Simulation summary

[transition-state theory on r2SCAN+rVV10] a-Si3N4 slab terminated by NH2 (4.3 nm⁻²) and NH (4.3 nm⁻²), reaction N-H* + Rh(acac)3 → N-Rh(acac)2* + Hacac (Rh(acac)3 = tris(acetylacetonato)rhodium), surface cell area 2.33 nm², p = 10 Pa (remark: not checked against measurements; its edge-sharing tetrahedra may be unusually reactive; one patch of a glass that a learned potential made; the slab has a lower form): Arrhenius activation energy of desorption of the gaseous product (250 °C) = 1.21 eV, log10 of the prefactor of desorption of the gaseous product in s⁻¹ (250 °C) = 19.3, log10 of the rate constant of desorption of the gaseous product in s⁻¹ (250 °C) = 7.7
[transition-state theory on HSE06-D3(BJ)//r2SCAN+rVV10] amorphous SiO2 with 4.1 OH/nm², reaction C6H15Si* + H2O → C6H16OSi + H* at a full inhibitor layer of butyl(dimethylamino)dimethylsilane (bound by SiMe2(nBu)(NMe2) + H* → SiC6H15* + C2H7N; 2.1 per nm²), surface cell area 1.45 nm², p = 10 Pa (remark: r2SCAN+rVV10 missed its lab check on layers' densities and losses; one patch of a glass that a learned potential made; the slab has a lower form): Arrhenius activation energy of desorption of the gaseous product (250 °C) = 1.08 eV, log10 of the rate constant of desorption of the gaseous product in s⁻¹ (250 °C) = 8.5